Calculated properties

orthorhombic Zn3PdHf2 (No. 69) / r2SCAN / resistivity times mean free path along worst axis 21.9 ×10⁻¹⁶ Ω m²
tetragonal AuCu2La5 (No. 140) / r2SCAN / mean Bader basin volume (La) 28.0 Å³ / mean Bader basin volume (Cu) 25.0 Å³ / mean Bader basin volume (Au) 36.4 Å³